Computed values

formula & space group & system & functional & remark & result \\
\hline
monoclinic HfO2 & P21/c & Sr on Hf's site next to Zr on Hf's site, charge -2 & r²SCAN & such values missed their lab check & defect-induced change in the 1s binding energy of one oxygen atom 4.2 Å from the center of the defect (initial-state model, relative to the perfect crystal) -0.68 eV; defect-induced change in the 1s binding energy of one oxygen atom 4.3 Å from the center of the defect (initial-state model, relative to the perfect crystal) -0.66 eV \\
NaCl & Fm-3m & in tension along [111], other stresses relaxed & RPBE & - & true axial stress σ_t under 1% tensile strain 0.30 GPa; true axial stress σ_t under 2.5% tensile strain 0.76 GPa; true axial stress σ_t under 5% tensile strain 1.55 GPa; true axial stress σ_t under 7.5% tensile strain 2.34 GPa; true axial stress σ_t under 10% tensile strain 3.13 GPa; true axial stress σ_t under 12.5% tensile strain 3.90 GPa \\
hydroxylated α-Al2O3(0001), with 15.3 bridging OH per nm² & - & band of the O-H stretch of hydrogen-bonded OH bonded to two Al (the lower in wavenumber of 2 such; one mode per cell) at the reacting site before the step O-SiMe3* + Al2Me6 → O-Al2Me5* + SiMe4 (earlier: SiMe3(NMe2) binds at O-H and loses NMe2 as HNMe2), 1.4 nm² cell & rev-vdW-DF2 & not checked against measurements & integrated IR absorption intensity per cell, polarised along the surface normal 0.0 km/mol \\
ZnS & F-43m & stretched along [110], otherwise unconstrained & HSE06 on r2SCAN geometries & the same calculation in r2SCAN missed its lab check & theoretical tensile strength (estimated at the strain of the r2SCAN stress peak) 12.1 GPa \\
amorphous W45Si30N25 & - & melt-quenched & LDA on PBEsol geometries & its elements have begun to separate, so it may depend on the cell's size; a learned potential made the glass & DOS at E_F 0.41 states/(eV atom) \\
threefold-coordinated Si atom bonded to two Si and one O, close to the Al2O3/Si(001) interface & - & 0.6 Å into the Si from interface 1, the upper (001) face of Si against Al2O3, total charge +1, reaction: Si-H → bare Si + H in a nearby bond & HSE06 + transition-state theory with a kT/h prefactor & one path at one site in one model; this method missed its lab check & log10 of the ZPE-corrected reverse rate constant in s⁻¹ at 125 °C 4.6; log10 of the ZPE-corrected reverse rate constant in s⁻¹ at 400 °C 8.2 \\
amorphous SiO2 surface with 1.4 free OH/nm² & - & etch step (*O)3SiF + HF(g) + NH3(g) → (*O)2SiF2 + *OH + NH3(g) (HF breaking the Si-O back bond, with NH3 as the proton's relay), reacting Si: initial d(Si-F) = 1.58 Å, d(Si-O) = 1.63, 1.63, 1.65 Å, 1.65 Å bond broken, 1.45 nm² supercell & rev-vdW-DF2//r2SCAN+rVV10 & not checked against measurements; one patch of a glass that a learned potential made; one site of one small amorphous model; the surface is metastable, as it has a lower form & total adsorption energy of the two co-adsorbed reactants (negative for exothermic adsorption) -1.24 eV; reaction energy from separated reactants to separated products -1.79 eV; ΔE_r for the most favorable site identified (isolated reactants → isolated products) -1.83 eV; ΔE (separated reactants → adsorbed products) -2.37 eV; desorption energy of the gas-phase product 0.58 eV \\
amorphous GeSe & - & reaction Ge-Ge + H2O → Ge-OH + H-Ge of one molecule with one Ge-Ge bond, at one 2.47 Å bond picked as typical, with the attacked Ge bonded to 2 Se and 2 Ge, and the leaving Ge to 2 Se and 2 Ge at angles of 91°, 102° and 151° to the bond & r2SCAN+rVV10 & this method missed its lab check on reaction energies; a learned potential made the glass & energy of reaction from the separated gas molecule and glass, negative when energetically favored 1.25 eV \\
ferroelectric SrBi2Ta2O9 & - & substitutional Ir impurity at the Bi site & r²SCAN & - & iridium Bader net charge at a total defect charge of +6 2.49 e; iridium Bader net charge at a total defect charge of +2 1.96 e; iridium Bader net charge at a total defect charge of +1 1.75 e; iridium Bader net charge at a total defect charge of 0 1.45 e; iridium Bader net charge at a total defect charge of -1 1.01 e; iridium Bader net charge at a total defect charge of -2 0.67 e \\
GaAs & - & substitutional Ir impurity at the Ga site, charge 0, spin 1, about Cs symmetry, nucleus: Ir with 4 As at 2.38 to 2.41 Å, part of the defect and with the most spin & r2SCAN on HSE06 geometries & transition-metal guests' couplings missed their lab check; the ground state is unsure; the orbital term is left out, and may be large; the isotropic part lacks core polarization; in a test radical the isotropic part was over 25% off the all-electron value & anisotropic ¹⁹³Ir hyperfine constant b (A∥ = a + 2b) -9.80 MHz \\
C & Fd-3m & N on C's site at the 90° Shockley partial, Burgers vector 1/6⟨112⟩, line along ⟨110⟩, glide plane (111), core structure: glide set, with the double-period reconstruction, one defect per 10.1 Å of line & r²SCAN & not checked against measurements & (+1/0) transition level above the bulk valence band maximum for the defect at the dislocation core 0.98 eV; (0/-1) transition level above the bulk valence band maximum for the defect at the dislocation core 3.08 eV; Fermi level above the bulk VBM at which the defect in the bulk changes between charge states +1 and 0 2.80 eV; Fermi level above the bulk VBM at which the defect in the bulk changes between charge states 0 and -1 4.01 eV \\
Ru & P6_3/mmc & Ti-S complex formed by replacing two Ru atoms with one Ti and one S, separated by 3.26 Å, their lattice sites by 3.79 Å, 4 host atoms adjacent to both, 96-site supercell & r²SCAN & - & minimum S-Ru distance 2.36 Å; distance of the sulfur atom from its nominal lattice position 0.55 Å \\
SiHCl2 adsorbed on Cl-precovered (9.1 nm⁻²) Si-terminated NbSi2(10-12) & - & 1.53 nm² surface supercell & r2SCAN+rVV10//rev-vdW-DF2 & the same calculation in rev-vdW-DF2 missed its lab check on clean surfaces; the surface itself rearranges; the layer rearranges into a higher form than its reference, and a lower one may exist; the layer has a lower arrangement that the search missed; the search may have missed a lower arrangement of the layer; may include a further rebuilding of the surface & E_f [HCl(g)/SiH4(g)/H2(g) reference] -1.64 eV \\
bare AlN(10-10) & - & etch step *AlCl + Cl2(g) → *AlCl-Cl + Cl (on 1 Al), where Cl is shared with Al (Cl2 splitting its Cl-Cl bond; once the site has reacted with 1 Cl2), 0.93 nm² cell & HSE06-D3(BJ)//r2SCAN+rVV10 & not checked against measurements; a higher saddle may lie on the way; a lower path may exist; a spin crossing wasn't calculated; its electronic state is in doubt; the product is barely a minimum; the saddle covers only a later part of the step; the saddle covers only part of the step & energy barrier for the reverse reaction 0.02 eV \\
a-InZnO (In:Zn = 1:3) & - & Zn atom (bonded to 4 O; 3.82 Å from the defect) at an O vacancy (charge +2; the missing O was bonded to 1 In and 2 Zn; nearest metals Zn at 2.2 Å, In at 2.2 Å, Zn at 2.2 Å, Zn at 2.5 Å and Zn at 2.8 Å) & r²SCAN & not checked against measurements; a learned potential made the glass; without the cell's charged background, about 0.2 eV higher per unit of positive charge; with the core hole its sign may differ & initial-state contribution to the Zn 1s binding energy shift from the average over Zn atoms in the defect-free film -0.34 eV; ΔE_B(Zn 1s, initial state) with respect to the same site in the defect-free cell -0.02 eV \\
Ge–O bond cleavage of the Ge(GeH3)(OH)2–OGeH3 cluster (native GeOx model) by HF in water & - & 3 additional explicit H₂O, etchant at 1 mol L⁻¹, associative reaction path & r2SCAN-D4/SMD//B3LYP-D4 & this method missed its lab check & complexation free energy at 25 °C (reactant complex minus separated reactants) 14.1 kJ/mol; ΔG_TS1 relative to the sum of the isolated reactants (Ge–F bond making, T = 25 °C) 52.6 kJ/mol; G_rel of the 1st intermediate (adduct, T = 25 °C, referenced to separated reactants) 17.0 kJ/mol; Gibbs free energy of the second intermediate (adduct) relative to the separated reactants at 25 °C 39.1 kJ/mol; ΔG(separated reactants → adduct IM3) at 25 °C 18.1 kJ/mol; ΔG‡ of TS4 (Ge–O bond scission) measured from the separated reactants at 25 °C 21.8 kJ/mol \\